| Compound | Symmetry | Case | Theory | Remark | Electron band mass [m₀] |
|---|---|---|---|---|---|
| CO2 (carbon dioxide) | P42/mnm | P = 0.5 GPa | r²SCAN+D3(BJ) | - | 0.71 |
| C5Cl3MnO5Sn | P21/c | biaxial ε_∥ = +1%, (001) plane | HSE06 | - | 1.75 |
| GaS (gallium monosulfide) | R-3m | P = 2 GPa | rSCAN | - | 0.47 |
| BaSr3O3 | Imm2 | biaxial ε_∥ = +1%, (001) plane | PBEsol+D3(BJ) | doubtful: the gap is so narrow that the bands may be inverted | 0.24 |